Simulation summary

NbCrSe₂ in P6̄m2, no. 187 ((101̄0) plane strained biaxially by +2%) was studied in RPBE (remark: not the ground state), where its calculated energy band gap equals 0.00 eV.
TaWS₄ in P6̄m2, no. 187 ((0001) plane strained biaxially by -1.5%) was studied in LDA, where its V/N equals 17.0 Å^3/atom.
Within r2SCAN, CuInC₂O₆ in R3̄, no. 148 (under 3 GPa pressure) is found to have a V/N of 10.1 Å^3/atom.
Si₂GeO₆ in C222, no. 21 (+2% [100] uniaxial strain) was studied in PBEsol+D3, where its V/N equals 14.6 Å^3/atom.